MnTi4N5 (space group I4/mmm) by r2SCAN => compression modulus 269 GPa